DFT results

- YSeF (P-6m2): DFT-PBEsol direction-averaged hole mass mh (harmonic mean) 0.444 mₑ, G_Hill 51.14 GPa, Young's modulus (Voigt–Reuss–Hill average) 131.2 GPa, elastic constant C11 189.9 GPa, elastic constant C12 99.37 GPa
- tetragonal Zn2OS (No. 122): DFT-PBEsol direction-averaged hole mass mh (harmonic mean) 0.429 mₑ, G_Hill 36.41 GPa, Young's modulus (Voigt–Reuss–Hill average) 98.19 GPa, elastic constant C11 132.5 GPa, elastic constant C12 93.24 GPa
- BaSe3 (Pc): rev-vdW-DF2 direction-averaged hole mass mh (harmonic mean) 0.188 mₑ
- triclinic Cs2Zn3Zr2S8 (No. 2): r2SCAN+rVV10 (remark: doubtful) direction-averaged hole mass mh (harmonic mean) 0.703 mₑ
- Pb2SrS3 (P-3m1): GLLB-SC direction-averaged hole mass mh (harmonic mean) 0.355 mₑ
- orthorhombic CsRbLi2Zn2O4 (No. 21): DFT-PBEsol (remark: doubtful) direction-averaged hole mass mh (harmonic mean) 2.171 mₑ
- trigonal K2LiIrBr6 (No. 164): DFT-PBEsol direction-averaged hole mass mh (harmonic mean) 1.952 mₑ, elastic constant C11 27.35 GPa, elastic constant C12 9.43 GPa, elastic constant C13 3.94 GPa, elastic constant C33 21.31 GPa
- cubic Ba2AuP (No. 225): WC direction-averaged hole mass mh (harmonic mean) 0.244 mₑ
- trigonal Rb3HCl2 (No. 164): DFT-PBEsol (remark: doubtful) direction-averaged hole mass mh (harmonic mean) 7.128 mₑ
- rhombohedral Ca2Ga4SO7 (No. 160): r2SCAN-L direction-averaged hole mass mh (harmonic mean) 0.914 mₑ
- Pb3ZnSTe3 (Amm2): r2SCAN+rVV10+SOC direction-averaged hole mass mh (harmonic mean) 0.439 mₑ
- monoclinic zinc metastannate (No. 12): DFT-r2SCAN (remark: doubtful) direction-averaged hole mass mh (harmonic mean) 2.459 mₑ